Calculated properties

PBE predicts that monoclinic PbZn3SSe2Te (space group Pm, #6) has a computed smallest direct gap of 1.267 eV.